Computed values

MgZnO$_2$ (Pmc21) with 12.5% of the Mg sites occupied by Ce (2.6×10²¹ cm⁻³), periodically doped ordered alloy, neutral impurities, r2SCAN cell parameters from before doping, excluding SOC
functional: HSE06 on r2SCAN geometries
remark: not checked against measurements
band velocity relative to the undoped band's (corrected for the array's band folding, at the Fermi surface): 0.98
spectral weight kept by the unfolded band (at the Fermi surface): 88 %
share of the band on Ce (at the Fermi surface): 8.8 %
share of the band on the replaced atom before doping (at the Fermi surface): 1.1 %

interstitial C near the polar-face SiO$_2$/4H-SiC interfaces, model 3, 4.9 Å into the amorphous SiO2 from interface 1, the Si face, (0001), of 4H-SiC against SiO2, bonded to 1 O + 1 Si at charge +2, bonded to 1 O + 2 Si at charge -1, Fermi level at the VBM of 4H-SiC, against graphite
functional: HISS
remark: one site in one model; includes a wider rearrangement of the stack; not checked against measurements
formation energy (charge 0): 5.03 eV
formation energy (charge -1): 7.95 eV

bare monoclinic ZrO2(-111), C atom (bonded to H, 2 C and Co; one of 5 alike) of intact adsorbed CoCp(CO)2, coverage 0.75 per nm²
functional: HSE06 ΔSCF on r2SCAN+rVV10 geometries
remark: not checked against measurements; less sure, as electrons probably drifted into a level that the hole pulls down
core-level C 1s binding-energy shift (relative to C bonded to H, 2 C and Co in gaseous CoCp(CO)2): -1.29 eV

single copper adatom on the (111) surface of platinum with quarter-monolayer carbon coverage
functional: transition-state theory on PBEsol with r2SCAN+rVV10's prefactor
remark: not checked against measurements; the added element's arrangement is assumed
rate per path of hopping in the easiest direction (25 °C): 650 s⁻¹
rate per path of hopping in the easiest direction (100 °C): 59000 s⁻¹
rate per path of hopping in the easiest direction (250 °C): 1e+07 s⁻¹
rate per path of hopping in the easiest direction (400 °C): 1.8e+08 s⁻¹